Simulation summary

compound; system; method; remark; mean ICOHP of the intact Ag–Ag back bonds before modification, for surface Ag bonded to 2 Cl of the added atoms [eV]; final-state average ICOHP of the unbroken back bonds to Ag of surface Ag atoms having 2 added Cl neighbours [eV]
Cl-covered Ag(111) at a coverage of 10.4 Cl atoms/nm², starting from the clean surface; 0.86 nm² surface cell; r²SCAN+rVV10; "a rebuilt layer, which a real surface needn't reach; from a provisional projection"; -0.62; -0.57